Crystal	Symmetry	Case	experiment	Theory	Remark	Result
(11-24) NiAs-type magnesium telluride surface	-	terminated by MgTe over MgTe	-	r²SCAN+rVV10	-	surface energy per unit area 0.5 J m-2
SmSeO3Cl	Pnma	point defect C_O, Wyckoff position 4c at (0.25, 0.25, 0.81), chemical potentials set by the host's decomposition phases	-	r²SCAN with HSE06 band edges	further charges may be stable	formation energy with the Fermi level at midgap 5.63 eV
BiTaTi	P4/nmm	-	-	r²SCAN+rVV10	-	Fermi-level DOS including spin-orbit effects 0.83 per eV per atom
ordered Mg0.8Zn0.2Se	R3m	point defect Li_Mg, position 3a, x/a = 0, y/b = 0, z/c = 0.2	-	r²SCAN+rVV10 with HSE06 band edges	further charges may be stable	FWHM at 300 K of the luminescence from electron capture by a centre of charge 0 0.45 eV
SrTiO3	I4/mcm	B migration by the interstitial mechanism, tetragonal, charge +3	-	HSE06 hybrid DFT	-	three-dimensional migration energy 1.88 eV
(010) GaFeCaO4 surface	Cmcm	terminated by half a layer of O over FeGa	-	r²SCAN+U	-	magnetization integrated within the sphere around each topmost Fe atom 3.71 μ_B
wurtzite gallium mononitride	P63mc	point defect Si_N	GaN (P63mc): defect level below the conduction band = 0.37 eV (for Si, deep Si-associated trap, not the shallow donor), defect level below the conduction band = 0.027 eV (for Si, donor, approximate thermal activation energy, temperature-independent prefactor assumed, variable-temperature Hall), defect level above the valence band = 0.19 eV (for Si, acceptor, N site), defect level above the valence band = 0.19 eV (for Si, acceptor)	HSE06 hybrid DFT	-	charge-state transition level (1+/3+) referenced to the VBM 0.87 eV; charge-state transition level (1+/3+) under the CBM 2.33 eV; charge-state transition level (0/1+) referenced to the VBM 1.26 eV; charge-state transition level (0/1+) under the CBM 1.94 eV; charge-state transition level (1−/0) referenced to the VBM 1.80 eV; charge-state transition level (1−/0) under the CBM 1.39 eV
cubic scandium sesquioxide	Ia-3	F_O–V_Sc pair	-	HSE06 hybrid DFT	-	total magnetization for charge state q = -2 0 μ_B
tristrontium tungstate (Sr3WO6)	P21/c	(10-1) surface plane, terminated by O over O, O and Sr, from the bulk band edges	-	HSE06 hybrid DFT	-	E_vac − E_CBM 2.1 eV
(001) Sc6C2NS3 surface	C2/m	terminated by half a layer of S over 3 Sc	-	r2SCAN meta-GGA	-	electron work function 5.2 eV
zinc-blende gallium monoarsenide	-	V_As-mediated S_As diffusion, +2 charge state	-	RPA+ on r²SCAN's orbitals	The guest and the vacancy have formal charges of one sign, so they may repel, and be kept together only by the definition; this method missed its lab check	three-dimensional diffusion barrier 2.31 eV
BaSrSnSe4	Ama2	(010) surface, ending in half a plane of Ba over Se, from the bulk band edges	-	r²SCAN+rVV10	-	E_vac − E_CBM 2.2 eV
(1-11) InGeTaS5 surface	P-1	terminated by S over 2 S, from the bulk band edges	-	r2SCAN meta-GGA	-	ionization potential (IP) 5.8 eV
half-Heusler titanium cobalt antimonide	F-43m	point defect C_Sb	-	r²SCAN with HSE06 band edges	-	FWHM at 300 K of the luminescence from electron capture by a centre of charge 0 0.33 eV
(010) SnCu3 surface	Cmcm	terminated by Sn over Cu, 2 Cu, 2 Cu and Cu	-	r2SCAN meta-GGA	-	electron work function 4.6 eV
Mo4Nd2TlLiO16	C2/c	point defect Nb_Mo, crystallographic site 8f, atomic coordinates (0.02, 0.06, 0.09)	-	r²SCAN with HSE06 band edges	further charges may be stable; 4f levels left out	charge-state transition level (1−/0) referenced to the VBM 1.13 eV; charge-state transition level (1−/0) under the CBM 2.68 eV